Formula, Symmetry, System, Method, Remark, Result
Mg₂V₃O₈, "C2/m, no. 12", -, HSE06 hybrid DFT, -, largest single-site spin moment (m_max) 0.832 Bohr magnetons
silver antimonate (AgSbO₃), "C2/m, no. 12", "Hᵢ⁰, 30-atom cell, μi = μi(pure element)", HSE06 hybrid DFT, doubtful: it includes the strain energy of another functional's geometry, E_form 0.51 eV
PdZrSb₂, "P4/nmm, no. 129", "(100)-oriented surface, 8.5 Å thick", r2SCAN meta-GGA, -, surface formation energy 0.99 J m⁻²
TaMo4CN4, P3m1, "O substituting for C, 1 in 4", r²SCAN+rVV10, -, substitution energy E_sub -0.52 eV
Zr₄AuAg, "P4/mmm, no. 123", -, r²SCAN+D3(BJ), -, mean density of states in a window of roughly ±0.2 eV centred on EF 0.488 states/eV per atom
Sr₂MnO₃F, "P4/nmm, no. 129", "(100)-oriented surface, 7.6 Å thick", r2SCAN meta-GGA, not the ground state, magnetization M 0.57 μB/atom
ScZr₂Zn₃, "P4/mmm, no. 123", -, PET-MAD-S 1.6 (machine-learned potential), -, volume 18.4 Å³/atom
ScPt5Zn4, P4/mmm, "(110) surface, 4.1 Å film", GGA-PBEsol, -, workfunction 4.60 eV